First-principles data

Crystal  Symmetry  Case  Theory  Mean outward shift of the defect site's first shell of neighbours [Å]  Largest shift of a host atom [Å]
Sc2MgO4  No. 227  neutral magnesium monovacancy (V_{Mg}), supercell of 28 atoms  PBEsol  0.177  0.178
NaAuF4  No. 140  neutral gold monovacancy (V_{Au}), supercell of 24 atoms  PBE  0.069  1.140
Ta3B4  No. 71  neutral boron monovacancy (V_{B}) (3-fold site), supercell of 35 atoms  r2SCAN  0.009  0.035
SiGe  No. 51  neutral silicon-on-germanium antisite (Si_{Ge}), supercell of 32 atoms  PBEsol  -0.039  0.040